Simulation summary

One CH4 molecule in densified a-SiO2 was studied in r²SCAN+rVV10 (remark: not checked against measurements; the glass is a bond-switching model), where its energy of solution at the energetically preferred site (w.r.t. the free gas, negative means bound, median of 5 model cells) equals 0.03 eV and its E_sol + ΔZPE (lowest-energy site, free-gas reference, negative if bound, median of 5 cells) equals 0.14 eV.
Within r²SCAN on r²SCAN+rVV10 geometries, one CO2 molecule in amorphous porous organosilicate (SiCOH) with a 2:3 molar ratio of methyl groups to silicon (Si27C18O45H54 structural model) (remark: not checked against measurements; the glass is a bond-switching model) is found to have an energy of solution at the energetically preferred site (w.r.t. the free gas, negative means bound, median of 5 model cells) of -0.18 eV.